Computed values

Ga-substituted 3C-SiC (F-43m, 1.56% of the C sublattice, dopant concentration 7.6×10²⁰ cm⁻³), neutral dopants arranged periodically, fixed undoped r2SCAN cell, without spin-orbit interaction
functional: LAK on r²SCAN geometries
remark: not checked against measurements
calculated mean energy of the majority-spin Ga p level in the gap (above the valence band edge): 0.94 eV
calculated bottom of the majority-spin Ga p level in the gap (above the valence band edge): 0.58 eV
calculated top of the majority-spin Ga p level in the gap (above the valence band edge): 1.18 eV
majority-spin Ga p gap-state occupancy: 100 %
share on Ga of the majority-spin Ga p level in the gap: 30 %

P63mc 4H-SiC with 6.25% Ga occupancy of the C sublattice (3.0×10²¹ cm⁻³), r2SCAN cell dimensions of the dopant-free crystal, periodic neutral dopants, h site 4-fold coordinated by Si, local point group 3m, spin-orbit effects excluded
functional: LAK on r²SCAN geometries
remark: not checked against measurements; another form is close in energy, and other methods may prefer it; the valence band edge is ill-defined
calculated mean energy of the majority-spin Ga p level in the gap (above the valence band edge): 0.50 eV
calculated bottom of the majority-spin Ga p level in the gap (above the valence band edge): -0.79 eV
calculated top of the majority-spin Ga p level in the gap (above the valence band edge): 1.24 eV
majority-spin Ga p gap-state occupancy: 100 %
share on Ga of the majority-spin Ga p level in the gap: 33 %